DFT results

- freestanding HfO2 membrane with (001) faces and 6 cation layers, derived from the polar oIII polymorph (Pca2_1), polar axis c, with 2 HCl taken up on each face per 26 Å² cell, faces named by its polarization as cut: r2SCAN on r2SCAN+rVV10 geometries (remark: not checked against measurements; the film left that phase as it relaxed, and what it became depends on the search) surface excess energy per unit area relative to the parent crystal and gaseous HCl at 0 K, averaged over both sides -0.106 J m-2, relative energy ΔE taking the bulk m-phase (P21/c) and isolated HCl at 0 K as zero 32.9 meV per cation
- substrate-free ZrO2 film 5 cation layers thick, cut parallel to the (111) plane of the cubic Fm-3m crystal, with 2 × (O replaced by NH) on each face per 45 Å² cell: r2SCAN+rVV10 (remark: not checked against measurements; the film left that phase as it relaxed, and what it became depends on the search) surface excess energy per unit area, averaged over the top and bottom surfaces and referenced to the crystal and free NH3 and H2O at 0 K 1.879 J m-2, energy above the monoclinic bulk (space group P21/c), with NH3 and H2O referenced to the free molecules at 0 K 662.3 meV per cation
- freestanding Hf0.5Zr0.5O2 membrane with (001) faces and 6 cation layers, derived from the polar oIII polymorph (Pca2_1), polar axis c, Hf and Zr in alternate planes, with 1 × (O replaced by 2 F) on each face per 26 Å² cell, faces named by its polarization as cut: HSE06 on r2SCAN+rVV10 geometries (remark: not checked against measurements; the film left that phase as it relaxed, and what it became depends on the search) surface excess energy per unit area, averaged over the top and bottom surfaces and referenced to the crystal and free HF and H2O at 0 K -0.262 J m-2, energy above the monoclinic bulk (space group P21/c), with HF and H2O referenced to the free molecules at 0 K -4.9 meV per cation, E_vac(P+ face) − E_vac(P− face) 0.00 eV